When Bi3FeLa2Rh4 (No. 115) is calculated with GGA-PBEsol (remark: not the ground state), the lowest optical phonon at the zone centre (negative if imaginary) is 42.60 cm⁻¹.
We ran MACE-MPA-0 (machine-learned potential) on ordered Hf0.75Zr0.25Se2 (No. 47) (remark: doubtful: it relaxed to a cell whose proportions differ from the given one's by over 8%) and found that its lowest optical phonon at the zone centre (negative if imaginary) is 10.84 cm⁻¹.
When Ba3As2P (P-62m) is calculated with PET-OMat-S+D3(BJ) (machine-learned potential), the lowest optical phonon at the zone centre (negative if imaginary) is 67.78 cm⁻¹.
When RuIr2Ge (Fm-3m) is calculated with r2SCAN meta-GGA (remark: doubtful), the lowest optical phonon at the zone centre (negative if imaginary) is 89.40 cm⁻¹.
We ran MACE-MPA-0 (machine-learned potential) on MgScTa (No. 107) and found that its lowest optical phonon at the zone centre (negative if imaginary) is 116.5 cm⁻¹.
When Co2Cu3Fe3 (Pm) is calculated with PET-OMat-S (machine-learned potential), the lowest optical phonon at the zone centre (negative if imaginary) is 118.2 cm⁻¹.
We ran MACE-MPA-0 (machine-learned potential) on ordered In0.2Ga0.8Sb (No. 8) and found that its lowest optical phonon at the zone centre (negative if imaginary) is 46.06 cm⁻¹.
When RuTi3 (No. 223) is calculated with PET-MAD-S 1.6 (machine-learned potential), the lowest optical phonon at the zone centre (negative if imaginary) is 125.7 cm⁻¹.
When Al4N2PSb (No. 38) is calculated with PET-MAD-S 1.6 (machine-learned potential) (remark: doubtful: it relaxed to a cell whose proportions differ from the given one's by over 8%), the lowest optical phonon at the zone centre (negative if imaginary) is 92.23 cm⁻¹.
We ran PET-OMat-S (machine-learned potential) on Ag4Ge2MnNiS8 (No. 38) and found that its lowest optical phonon at the zone centre (negative if imaginary) is 34.70 cm⁻¹.
We ran GGA-PBEsol on CuPtZn4 (No. 12) and found that its lowest optical phonon at the zone centre (negative if imaginary) is 88.53 cm⁻¹.
When Ge3Ni2Zr (No. 139) is calculated with PET-OMat-S (machine-learned potential), the lowest optical phonon at the zone centre (negative if imaginary) is 58.24 cm⁻¹.
We ran GGA-PBEsol on Cr2Nb2Ti3 (No. 12) and found that its lowest optical phonon at the zone centre (negative if imaginary) is 108.8 cm⁻¹.
We ran PET-OMat-S (machine-learned potential) on B3In4N6P (No. 160) and found that its lowest optical phonon at the zone centre (negative if imaginary) is -216.9 cm⁻¹.
When MgCd3Zn2Te6 (P3m1) is calculated with GGA-PBEsol, the lowest optical phonon at the zone centre (negative if imaginary) is 17.95 cm⁻¹.
When Be7CdS5Se3 (No. 156) is calculated with SevenNet-0 (machine-learned potential), the lowest optical phonon at the zone centre (negative if imaginary) is 32.90 cm⁻¹.
We ran GGA-PBEsol on GaMnTa (No. 107) and found that its lowest optical phonon at the zone centre (negative if imaginary) is 157.6 cm⁻¹.
We ran GGA-PBEsol on BaCsH3 (No. 221) and found that its lowest optical phonon at the zone centre (negative if imaginary) is -266.7 cm⁻¹.
We ran r2SCAN+D3(BJ) on C12H4I4O2S4 (No. 2) (pressure: 1.5 GPa) and found that its lowest optical phonon at the zone centre (negative if imaginary) is 43.23 cm⁻¹.
We ran SevenNet-0+D3(BJ) (machine-learned potential) on C5H7N3O3 (No. 14) (pressure: 6 GPa) and found that its lowest optical phonon at the zone centre (negative if imaginary) is 56.20 cm⁻¹.
When Ge3Pb3S2Se4 (No. 164) is calculated with PET-OMat-S (machine-learned potential), the lowest optical phonon at the zone centre (negative if imaginary) is -91.24 cm⁻¹.
When BaHf2O6Sn (No. 25) is calculated with SevenNet-l3i5 (machine-learned potential), the lowest optical phonon at the zone centre (negative if imaginary) is 18.96 cm⁻¹.
When PdPt5V4 (No. 123) is calculated with PET-MAD-S 1.6 (machine-learned potential), the lowest optical phonon at the zone centre (negative if imaginary) is 42.30 cm⁻¹.
When Ni5InP (P4/mmm) is calculated with SevenNet-l3i5 (machine-learned potential), the lowest optical phonon at the zone centre (negative if imaginary) is 119.6 cm⁻¹.